According to HSE06, NiCo₂In₃ (P4/mmm) has a density of states within about 0.2 eV of the Fermi energy of 0.256 states/eV per atom, a spin polarization around the Fermi energy of -23.11 % and a highest spin moment of any atom of 1.899 μB.
According to MS-B86bl, AuPd5As (P4/mmm) has a density of states within about 0.2 eV of the Fermi energy of 0.492 states/eV per atom.
At the LDA (VWN) level, MgGa₅ (P-62m) (remark: doubtful) shows a density of states within about 0.2 eV of the Fermi energy of 0.362 states/eV per atom.
At the LDA level, Ta₂V₂WMo (P4mm) shows a density of states within about 0.2 eV of the Fermi energy of 1.010 states/eV per atom.
At the HSE06 level, TaRuCo (P6₃/mmc) shows a density of states within about 0.2 eV of the Fermi energy of 0.365 states/eV per atom.
At the rev-vdW-DF2 level, Pt₆Ag₂B (Fm-3m) (remark: doubtful) shows a density of states within about 0.2 eV of the Fermi energy of 0.865 states/eV per atom.
At the optPBE-vdW level, YPt5 (F-43m) (on the lattice of YAu5) shows a density of states within about 0.2 eV of the Fermi energy of 1.086 states/eV per atom.
At the r2SCAN level, Rh₂PtNiAl₄ (R-3m) shows a density of states within about 0.2 eV of the Fermi energy of 0.557 states/eV per atom.
At the MN15-L level, BaRhSiO₆ (P312) shows a density of states within about 0.2 eV of the Fermi energy of 0.240 states/eV per atom, a spin polarization around the Fermi energy of 50.98 % and a highest spin moment of any atom of 1.448 μB.
At the r2SCAN level, Hf₃S₂ (I4/mmm) shows a density of states within about 0.2 eV of the Fermi energy of 0.289 states/eV per atom.
At the AM05 level, SrRuGa₃ (I4mm) shows a density of states within about 0.2 eV of the Fermi energy of 0.543 states/eV per atom.
According to PBEsol, Ti4ZnCoN2 (Amm2) (+2.4% biaxial strain in the (010) plane, other dimensions held) has a density of states within about 0.2 eV of the Fermi energy of 0.638 states/eV per atom, a strain energy per atom of 18.73 meV atom⁻¹ and a half-trace of the in-plane stress tensor (compression negative) of 10.00 GPa.